DFT results

According to transition-state theory on rev-vdW-DF2//r2SCAN+rVV10 (no better than guessing on published processes), the initial uptake of bis(cyclopentadienyl)dihydridomolybdenum with no inhibitor on bare C54-TiSi2(001) surface relative to amorphous SiO2 (OH density 4.1 nm⁻²) (precursor pressure of 10 Pa) (remark: this method missed its lab check on sticking probabilities; first steps on ideal surfaces, not a film's selectivity; one patch of a glass that a learned potential made; the limits are for a further step that takes 1 s or no time; the slab has a lower form; this approach missed its lab check on selectivity; uptake on SiO2 may be too high; uptake on TiSi2(001) may be too high) has a lower limit of log10 of the uptake rate on TiSi2(001) over that on SiO2 (150 °C) of 4.5, a lower limit of log10 of the uptake rate on TiSi2(001) over that on SiO2 (250 °C) of 4.5, a upper limit of log10 of the uptake rate on TiSi2(001) over that on SiO2 (150 °C) of 7.5 and a upper limit of log10 of the uptake rate on TiSi2(001) over that on SiO2 (250 °C) of 6.9.